DFT results

r2SCAN+rVV10 gives S on O's site near the interface of amorphous HfO2 on monolayer MoS2 (5.5 Å into the amorphous HfO2 from interface 2, at a site bonded to 3 Hf) (remark: one site in one model; shallow levels aren't counted; a more oxidized form may be more stable; its depth differs with its charge) a stable charge with the Fermi level at the VBM of monolayer MoS2 of 4 e and a stable charge with the Fermi level at the CBM of monolayer MoS2 of 0.00 e.